With DFT-PBEsol, we obtain for ScNiCu (Cmcm) a longitudinal speed of sound in a polycrystal of 5.364 km/s, a transverse speed of sound in a polycrystal of 2.587 km/s and an elastic Debye temperature of 357.2 K.
Calculations on In5AlAs3Bi3 (P3m1) with PET-OMat-S+D3(BJ) (machine-learned potential) yield a lowest optical phonon at the zone centre (negative if imaginary) of 18.95 cm⁻¹.
With GW (G0W0 from HSE06), we obtain for InGa2Al2Sb5 (Cm) a calculated band gap of 1.34 eV.
With DFT-HSE06, we obtain for Sc3ZrN4 (Cmmm) a calculated band gap of 0.00 eV.
With DFT-HSE06, we obtain for CaRhAl4Si2 (P4/mmm) (lattice parameters set to SrRhAl4Si2 values) a calculated band gap of 0.00 eV.
With optB86b-vdW, we obtain for Cu2ZnGeSe2Te2 (Fmm2) (remark: doubtful: it includes the strain energy of another functional's geometry) a formation energy of -0.21 eV/atom.
Calculations on Al4PAsSb2 (R3m) with DFT-r2SCAN yield a formation energy of -0.41 eV/atom.
Calculations on TaW2MoSi8 (Cmmm) with DFT-r2SCAN yield an electron-phonon coupling constant λ of 0.229 and an electrons' mean free path at 300 K of 11.22 nm.
Calculations on LuZnGa3 (I4mm) with PET-OMAD-S (machine-learned potential) yield a formation energy of -0.31 eV/atom.
Calculations on Cd2Zn4S5Se (R3m) with DFT-HSE06 (remark: without LO-TO splitting) yield a highest zone-center phonon of 340 cm-1.
Calculations on SrHfNb2O8 (C2/m) with HSE12s+SOC yield an elastic Debye temperature of 324.8 K.
Calculations on GaB2N2P (I-4m2) (external pressure of 6 GPa) with PET-OMat-S (machine-learned potential) yield a mean lattice thermal conductivity at 300 K of 51.22 W/(m K), a lattice thermal conductivity across the c axis at 300 K of 59.66 W/(m K) and a mean lattice thermal conductivity at 300 K with a single isotope of each element of 54.10 W/(m K).